Ir3CuAl4 [I4/mmm], ordering with I4/mmm symmetry, 42% of pairs unlike | DFT-LDA (remark: doubtful: it includes the strain energy of another functional's geometry) | total-energy difference E − E(ordered P4/mmm): 5.292 meV/atom
ordered In0.5Ga0.5As [R-3m] | PET-OMat-S (machine-learned potential) | total-energy difference E − E(ordered P4/mmm): -31.60 meV/atom